Simulation summary

crystal; symmetry; method; result
Y3BiS4Se2; Pm; r2SCAN+D3(BJ); "average distance from Bi to its 6 nearest neighbors 2.900 Å; average distance from Y to its 6 nearest neighbors 2.818 Å"
Y4AsBi2Sb; Cmmm; r2SCAN; average distance from Bi to its 6 nearest neighbors 3.088 Å
BiSbTe2S; P2/m; r2SCAN+D3(BJ); "average distance from Bi to its 6 nearest neighbors 2.997 Å; average distance from Sb to its 6 nearest neighbors 2.962 Å"
Bi3SbS4Te2; Cm; rVV10; "average distance from Bi to its 6 nearest neighbors 2.952 Å; average distance from Sb to its 6 nearest neighbors 3.033 Å"
La6As2SbBi2P; C2/m; r2SCAN; "average distance from Bi to its 6 nearest neighbors 3.276 Å; average distance from P to its 6 nearest neighbors 3.114 Å"
Au6Sn2Bi3Sb; Amm2; r2SCAN; average distance from Bi to its 6 nearest neighbors 2.920 Å
K2Li4BiAs; Pmm2; HSE06; average distance from Bi to its 6 nearest neighbors 2.822 Å
ScBi3Se2Te4; Pm; r2SCAN+D3(BJ); average distance from Bi to its 6 nearest neighbors 3.078 Å
Cs2Li4BiSb; Pmm2; r2SCAN; average distance from Bi to its 6 nearest neighbors 2.868 Å